Calculated properties

Crystal & Space group & Theory & Result & measured \\
\hline
HfNbNi2 & P4/nmm & DFT-r2SCAN & density 10.82 g/cm³; energy above competing phases 99 meV/atom; cohesive energy 5.80 eV/atom; states at Fermi level 0.89 per eV per atom & - \\
AgBBr4 & I-4 & DFT-r2SCAN & density 4.11 g/cm³; energy above competing phases 20 meV/atom; cohesive energy 2.92 eV/atom & - \\
Tl5Te2Cl & I4/mcm & r²SCAN+rVV10 & density 8.51 g/cm³; energy above competing phases 8 meV/atom; cohesive energy 2.81 eV/atom & - \\
In4Si & Cmcm & DFT-r2SCAN & density 6.38 g/cm³; cohesive energy 2.82 eV/atom; states at Fermi level 0.39 per eV per atom & - \\
TaRh3Si & P2/m & DFT-r2SCAN & density 12.20 g/cm³; energy above competing phases 68 meV/atom; cohesive energy 6.49 eV/atom; states at Fermi level 0.45 per eV per atom & - \\
K2Cu4Co2S5 & I4/mmm & DFT-PBEsol & density 4.68 g/cm³; energy above competing phases 51 meV/atom; states at Fermi level 0.38 per eV per atom & - \\
Zr5GaBi & P63/mmc & DFT-r2SCAN & density 7.91 g/cm³; energy above competing phases 257 meV/atom; cohesive energy 4.99 eV/atom; states at Fermi level 0.99 per eV per atom & - \\
Bi3O2SeSCl & I4mm & r²SCAN+rVV10 & density 7.82 g/cm³; energy above competing phases 13 meV/atom; cohesive energy 3.59 eV/atom & - \\
TaBF8 & P21 & r²SCAN+rVV10 & density 4.04 g/cm³; energy above competing phases 18 meV/atom; cohesive energy 5.45 eV/atom & - \\
MgNiFe2O6 & P-3m1 & r²SCAN+U & density 4.73 g/cm³ & - \\
PtVO2 & Pm & r²SCAN+U & density 9.63 g/cm³; energy above competing phases 96 meV/atom; states at Fermi level 0.41 per eV per atom & - \\
YCu5S4 & P-1 & r²SCAN+rVV10 & density 5.34 g/cm³; energy above competing phases 29 meV/atom; cohesive energy 4.49 eV/atom & - \\
Ti3O5 & Cmcm & DFT-r2SCAN & density 4.02 g/cm³; energy above competing phases 5 meV/atom; states at Fermi level 0.33 per eV per atom & Ti3O5 (monoclinic, C2/m): density 4.24 g/cm³ (theoretical density) \\
LaPd6Si3 & P21/c & DFT-r2SCAN & density 8.64 g/cm³; energy above competing phases -12 meV/atom; cohesive energy 5.08 eV/atom; states at Fermi level 0.40 per eV per atom & - \\
HfSbSiSe6 & P-31m & r²SCAN+rVV10 & density 5.88 g/cm³; energy above competing phases 135 meV/atom; cohesive energy 4.02 eV/atom; states at Fermi level 0.16 per eV per atom & - \\
ScGaAl2O6 & Pna21 & DFT-r2SCAN & density 4.37 g/cm³; energy above competing phases 35 meV/atom; cohesive energy 6.22 eV/atom & - \\
cadmium orthosilicate & I4/mmm & DFT-r2SCAN & density 7.21 g/cm³; energy above competing phases 255 meV/atom; cohesive energy 4.41 eV/atom & - \\
LaTa5N4 & Pca21 & DFT-r2SCAN & density 12.51 g/cm³; energy above competing phases 103 meV/atom; cohesive energy 7.41 eV/atom; states at Fermi level 0.35 per eV per atom & - \\
dimolybdenum phosphide & Fm-3m & DFT-r2SCAN & density 7.91 g/cm³; cohesive energy 4.83 eV/atom; states at Fermi level 1.23 per eV per atom & - \\
Zn7Al2Sn2GeTe8 & P-4m2 & r²SCAN+rVV10 & density 5.30 g/cm³; energy above competing phases 39 meV/atom; cohesive energy 2.88 eV/atom & - \\
Fe2AuAs & P21/m & r²SCAN+rVV10 & density 10.72 g/cm³; energy above competing phases 125 meV/atom; cohesive energy 4.13 eV/atom; states at Fermi level 0.52 per eV per atom & - \\
TiV2S7 & P21/m & r²SCAN+rVV10 & density 3.32 g/cm³; energy above competing phases 40 meV/atom; cohesive energy 4.69 eV/atom; states at Fermi level 0.18 per eV per atom & - \\
MnCo3Ni4Ge4 & P-3m1 & DFT-r2SCAN & density 8.81 g/cm³; energy above competing phases 67 meV/atom; cohesive energy 4.48 eV/atom; states at Fermi level 0.42 per eV per atom & - \\
Mn3RuSi & R3m & DFT-r2SCAN & density 7.33 g/cm³; energy above competing phases 78 meV/atom; cohesive energy 4.42 eV/atom; states at Fermi level 0.61 per eV per atom & - \\